Calculated properties

According to DFT (PBEsol), GdNbS4 in C2/c has a density of 4.967 g/cm³, a mean distance to the nearest neighbour of 2.440 Å, a lattice constant a of 7.718 Å, a lattice constant b of 13.33 Å, a lattice constant c of 6.084 Å and a β of the conventional cell of 126.1 °.